H-terminated Si(100)-(2×1), one H per dimer atom, etch step (*Ge)2(*GeH)SiF + HF(g) + H2O(g) → (*Ge)2SiF2 + *GeH2 + H2O(g) (HF breaking the Si-Ge dimer bond, with H2O as the proton's relay; Ge in place of three of the site's Si neighbours), lateral cell area of 1.18 nm²
functional: HSE06-D3(BJ)//r²SCAN+rVV10
remark: r2SCAN+rVV10 missed its lab check on barriers; a higher saddle may lie on the way; a lower path may exist; the saddle covers only a later part of the step; the saddle covers only part of the step
barrier for the reverse step, starting from the adsorbed products: 1.66 eV